{"compound": "tetragonal RuCoNiAl₃", "space_group": "#99", "method": "r²SCAN", "DOS near EF (about ±0.4 eV) [states/eV per atom]": 0.392}
{"compound": "cubic CaCu₄In", "space_group": "#216", "system": "neutral In vacancy (VIn), 24-atom cell", "method": "HSE", "DOS near EF (about ±0.4 eV) [states/eV per atom]": 0.310}
{"compound": "HfIr2Zn", "space_group": "Fm-3m", "system": "Li substituting for Zn, 1 in 8", "method": "SOGGA", "remark": "doubtful", "DOS near EF (about ±0.4 eV) [states/eV per atom]": 0.184}
{"compound": "rhombohedral Pt₂Te₃", "space_group": "#167", "method": "BEEF-vdW", "DOS near EF (about ±0.4 eV) [states/eV per atom]": 0.486}
{"compound": "orthorhombic Ca₂Rh₄NiB₄", "space_group": "#69", "system": "Hf on the Ca site (HfCa), 1 in 8", "method": "HSE", "DOS near EF (about ±0.4 eV) [states/eV per atom]": 0.165}
{"compound": "rhombohedral PtPdGe₄", "space_group": "#166", "system": "neutral Ge vacancy (VGe) (next to 1 Pd and 3 Pt), 24-atom cell", "method": "BEEF-vdW", "DOS near EF (about ±0.4 eV) [states/eV per atom]": 0.402}
{"compound": "hexagonal MoTaS₂Se₂", "space_group": "#187", "system": "neutral Ta self-interstitial (Taᵢ), 24-atom cell", "method": "rev-vdW-DF2", "DOS near EF (about ±0.4 eV) [states/eV per atom]": 0.289}
{"compound": "tetragonal NiCr₂Te₄", "space_group": "#141", "system": "neutral Cr-on-Ni antisite defect (CrNi), 28-atom cell", "method": "r²SCAN", "remark": "doubtful", "DOS near EF (about ±0.4 eV) [states/eV per atom]": 0.522, "spin polarization near the Fermi level [%]": 42.04, "cell spin magnetic moment [μB]": 24.71, "largest local magnetic moment (spin contribution) [μB]": 3.693}
{"compound": "monoclinic Sc₃ZrO₆", "space_group": "#11", "system": "neutral O vacancy (VO) (site 4 of 6), 40-atom cell", "method": "HSE", "remark": "doubtful: the k-points may have missed a band edge, or a crossing of bands", "DOS near EF (about ±0.4 eV) [states/eV per atom]": 0.047}
{"compound": "hexagonal NbPdGe", "space_group": "#189", "system": "neutral Pd-on-Ge antisite defect (PdGe) (next to 6 Nb and 3 Pd), 27-atom cell", "method": "GGA-PBEsol", "DOS near EF (about ±0.4 eV) [states/eV per atom]": 0.700}
{"compound": "monoclinic SnGe₆Si", "space_group": "#8", "system": "In on the Ge site (InGe) (site 4 of 12), 1 in 36", "method": "r²SCAN", "DOS near EF (about ±0.4 eV) [states/eV per atom]": 0.089}
{"compound": "orthorhombic Hf₃Ti₃AlIn", "space_group": "#25", "method": "MS-PBEl", "DOS near EF (about ±0.4 eV) [states/eV per atom]": 0.956}